Computed values

Task: estimate the DFT (r2SCAN) result for orthorhombic Ag2SiTe3 [Cmc21, #36].
Answer: n (E ∥ a) 3.122, nb 3.090 and refractive index for light polarized along the c axis 3.350

Task: estimate the r2SCAN with spin–orbit coupling result for CB electrons in monoclinic Bi4GeS7 [Cm, #8] (remark: The undoped crystal's own electrons and holes change the coefficient by 10 μV/K or more up to 10¹⁹ per cm³ at 600 K and up to 10¹⁹ at 900 K, and the second set's often at heavier doping and lower temperature too. Those values hang on the gap, and on giving electrons and holes the same relaxation time. r2SCAN usually makes a gap too narrow. HSE06 gives these bands a gap of 0.56 eV).
Answer: thermopower S with 1e+18 carriers/cm³ at 900 K -132 uV/K, thermopower S with 1e+19 carriers/cm³ at 900 K -166 uV/K and thermopower S with 1e+20 carriers/cm³ at 900 K -131 uV/K

Q: What does DFT (r2SCAN) give for monoclinic Ag3PdF7 [Cm, #8]?
A: The band center of the strongest IR absorption is 553 cm⁻¹, the integrated intensity of the strongest infrared absorption band is 416 km/mol, the total integrated IR intensity is 1801 km/mol and the maximum polar LO phonon wavenumber is 578 cm⁻¹.

Task: estimate the HSE06 with spin–orbit coupling result for SrAlGeF [P4/nmm].
Answer: undoped Seebeck coefficient at 300 K 35 uV/K, undoped Seebeck coefficient at 600 K 50 uV/K and undoped Seebeck coefficient at 900 K 51 uV/K

Q: What does r2SCAN+rVV10 give for monoclinic Ba2TeSe5 [Cm, #8]?
A: The Ba-projected ⟨ωph⟩ is 71 cm⁻¹, the Te-projected ⟨ωph⟩ is 101 cm⁻¹ and the Se-projected ⟨ωph⟩ is 120 cm⁻¹.

Task: estimate the r2SCAN with spin–orbit coupling result for electrons in Cu2CdSnTe4 [I-42m] (remark: The undoped crystal's own electrons and holes change the coefficient by 10 μV/K or more up to 10¹⁹ per cm³ at 300 K, up to 10¹⁹ at 600 K and up to 10²⁰ at 900 K, and the second set's often at heavier doping and lower temperature too. Those values hang on the gap, and on giving electrons and holes the same relaxation time. r2SCAN usually makes a gap too narrow. HSE06 gives these bands a gap of 0.51 eV).
Answer: thermopower S with 1e+18 carriers/cm³ at 900 K -44 uV/K, thermopower S with 1e+19 carriers/cm³ at 900 K -65 uV/K, thermopower S with 1e+20 carriers/cm³ at 900 K -127 uV/K and thermopower S with 1e+21 carriers/cm³ at 900 K -58 uV/K

Q: What does r2SCAN with spin–orbit coupling give for orthorhombic ZrRhP [Pnma, #62] (remark: The undoped crystal's own electrons and holes change the coefficient by 10 μV/K or more up to 10²¹ per cm³ at 300 K, up to 10²¹ at 600 K and up to 10²¹ at 900 K, and the second set's often at heavier doping and lower temperature too. Those values, of which some even have their sign reversed, hang on the overlap, and on giving electrons and holes the same relaxation time. r2SCAN can close a real gap. HSE06 gives these bands no gap)?
A: The intrinsic σ/τ at 300 K is 18 ×10¹⁸ per Ω m s, the intrinsic σ/τ at 600 K is 26 ×10¹⁸ per Ω m s and the intrinsic σ/τ at 900 K is 34 ×10¹⁸ per Ω m s.

Q: What does DFT (r2SCAN) give for tetragonal La2Hf2O5Se2 [I4/mmm, #139]?
A: The La-projected ⟨ωph⟩ is 132 cm⁻¹, the Hf-projected ⟨ωph⟩ is 165 cm⁻¹, the O-projected ⟨ωph⟩ is 398 cm⁻¹ and the Se-projected ⟨ωph⟩ is 147 cm⁻¹.

Task: estimate the DFT (r2SCAN) result for Ca2SiB2O7 [P-421m].
Answer: phonon free energy Fph(50 K) 99 meV atom⁻¹, phonon free energy Fph(100 K) 98 meV atom⁻¹, phonon free energy Fph(200 K) 93 meV atom⁻¹, phonon free energy Fph(298 K) 83 meV atom⁻¹, phonon free energy Fph(600 K) 23 meV atom⁻¹ and phonon free energy Fph(1000 K) -108 meV atom⁻¹

Q: What does DFT (r2SCAN) give for monoclinic GeTa2O6 [Cc, #9]?
A: The average linear thermal expansion coefficient at 1000 K is 4.9 ppm/°C and the average linear thermal expansion coefficient at 1300 K is 5.0 ppm/°C.

Q: What does DFT (r2SCAN) give for BaNiC2 [Amm2]?
A: The average ħω_LO is 24 meV.

Task: estimate the r2SCAN and r2SCAN+rVV10 result for monoclinic In3SiF7 [Cm, #8].
Answer: highest frozen-ion linear electro-optic coefficient 3.27 pm/V